First-principles data

DFT-PBE gives Zn₂C₂Co₃Ni₃ (R3̄m) (1 + 1 superlattice) a cell volume per atom of 10.5 Å^3/atom.

Stillinger-Weber (force field) predicts that ordered ZnTe₀.₂₅S₀.₂₅Se₀.₅ (P3m1) (3 + 3 superlattice) has a cell volume per atom of 23.7 Å^3/atom.